DFT results

Task: estimate the DFT-PBE result for KNaTiO3 (C2/c) (+3% uniaxial strain along [010], other dimensions held).
Answer: theoretical E$_{gap}$ 3.68 eV

Q: What does MACE-MPA-0 (machine-learned potential) give for tetragonal TiPt$_{2}$Pd (#99)?
A: The volume is 15.5 Å³/atom.